compound, space group, method, result
NaLaCdCl₆, "P-31c, #163", r2SCAN + SOC, valence spin splitting 0.00 meV; valence spin splitting coefficient α 0.00 eV Å; conduction spin splitting 0.00 meV; conduction spin splitting coefficient α 0.00 eV Å
Au₂O(TeO₃)₂, "Pba2, #32", r2SCAN + SOC, valence spin splitting 11 meV; valence spin splitting coefficient α 0.11 eV Å; conduction spin splitting 7 meV; conduction spin splitting coefficient α 0.18 eV Å
MgHgS₂, "R-3m, #166", r2SCAN + SOC, valence spin splitting 0.00 meV; valence spin splitting coefficient α 0.00 eV Å; conduction spin splitting 0.00 meV; conduction spin splitting coefficient α 0.00 eV Å
zinc orthoborate (Zn₃(BO₃)₂), "P-1, #2", r2SCAN + SOC, valence spin splitting 0.00 meV; valence spin splitting coefficient α 0.00 eV Å; conduction spin splitting 0.00 meV; conduction spin splitting coefficient α 0.00 eV Å
Ta3SeI4Br3, P3m1, r2SCAN + SOC, valence spin splitting 35 meV; conduction spin splitting 28 meV; conduction spin splitting coefficient α 0.12 eV Å
LaCuO₂, "P6₃/mmc, #194", r2SCAN + SOC, valence spin splitting 0.00 meV; valence spin splitting coefficient α 0.00 eV Å; conduction spin splitting 0.00 meV; conduction spin splitting coefficient α 0.00 eV Å
Tl₂ThI₄Br₂, "C2/m, #12", r2SCAN + SOC, valence spin splitting 0.00 meV; valence spin splitting coefficient α 0.00 eV Å; conduction spin splitting 0.00 meV; conduction spin splitting coefficient α 0.00 eV Å
C₁₂H₁₆Cl₂O₂, "P2₁/c, #14", r2SCAN + SOC, valence spin splitting 0.00 meV; valence spin splitting coefficient α 0.00 eV Å; conduction spin splitting 0.00 meV; conduction spin splitting coefficient α 0.00 eV Å
AgClO₄·H₂O, "Pbca, #61", r2SCAN + SOC, valence spin splitting 0.00 meV; valence spin splitting coefficient α 0.00 eV Å; conduction spin splitting 0.00 meV; conduction spin splitting coefficient α 0.00 eV Å
K₂Ti(BO₃)₂, "R-3m, #166", r2SCAN + SOC, valence spin splitting 0.00 meV; valence spin splitting coefficient α 0.00 eV Å; conduction spin splitting 0.00 meV; conduction spin splitting coefficient α 0.00 eV Å
Rb₂BaCdP₂, "Pmc2₁, #26", r2SCAN + SOC, valence spin splitting 0.00 meV; valence spin splitting coefficient α 0.16 eV Å; conduction spin splitting 0.00 meV
C14H6Br2S4, P21/c, r2SCAN + SOC, valence spin splitting 0.00 meV; valence spin splitting coefficient α 0.00 eV Å; conduction spin splitting 0.00 meV; conduction spin splitting coefficient α 0.00 eV Å
AcRe₂O₈Br, "C2/m, #12", r2SCAN + SOC, valence spin splitting 0.00 meV; valence spin splitting coefficient α 0.00 eV Å; conduction spin splitting 0.00 meV; conduction spin splitting coefficient α 0.00 eV Å
BaSr₂Sn₃O₉, "C2, #5", r2SCAN + SOC, valence spin splitting 0.00 meV; conduction spin splitting 0.00 meV
C₁₅H₁₇NO, "P2₁, #4", r2SCAN + SOC, valence spin splitting 0.00 meV; conduction spin splitting 0.00 meV
Cs₂MgCl₄, "Pnma, #62", r2SCAN + SOC, valence spin splitting 0.00 meV; valence spin splitting coefficient α 0.00 eV Å; conduction spin splitting 0.00 meV; conduction spin splitting coefficient α 0.00 eV Å
Li₂AcPO, "Cmcm, #63", r2SCAN + SOC, valence spin splitting 0.00 meV; valence spin splitting coefficient α 0.00 eV Å; conduction spin splitting 0.00 meV; conduction spin splitting coefficient α 0.00 eV Å
Li₂PaSbO₆, "R-3, #148", r2SCAN + SOC, valence spin splitting 0.00 meV; valence spin splitting coefficient α 0.00 eV Å; conduction spin splitting 0.00 meV; conduction spin splitting coefficient α 0.00 eV Å
Na₂PbMgF₆, "R3, #146", r2SCAN + SOC, valence spin splitting 2 meV; conduction spin splitting 21 meV; conduction spin splitting coefficient α 0.22 eV Å
PoS, P1, r2SCAN + SOC, valence spin splitting 110 meV; conduction spin splitting 110 meV; conduction spin splitting coefficient α 1.1 eV Å
Ba₂AlTeO₆, "R-3m, #166", r2SCAN + SOC, valence spin splitting 0.00 meV; valence spin splitting coefficient α 0.00 eV Å; conduction spin splitting 0.00 meV; conduction spin splitting coefficient α 0.00 eV Å
Sr2CaTeO6, R-3, r2SCAN + SOC, valence spin splitting 0.00 meV; valence spin splitting coefficient α 0.00 eV Å; conduction spin splitting 0.00 meV; conduction spin splitting coefficient α 0.00 eV Å
Ti2Ir2BiSb, Pm, r2SCAN + SOC, valence spin splitting 0.00 meV; conduction spin splitting 0.00 meV
KY(CN₂)₂, "Pbcn, #60", r2SCAN + SOC, valence spin splitting 0.00 meV; valence spin splitting coefficient α 0.00 eV Å; conduction spin splitting 0.00 meV; conduction spin splitting coefficient α 0.00 eV Å